Within HSE06 on r²SCAN+rVV10 geometries, a freestanding (100)-oriented HfO₂ thin film 2 cation layers thick, cut from the ferroelectric orthorhombic Pca2_1 phase (polar c axis, coverage of 2 H₂O per 25 Å² on each face) (remark: not checked against measurements; sensitive to the arrangement of H) is found to have an abs(E_vac(top face) − E_vac(bottom face)) of 0.00 eV.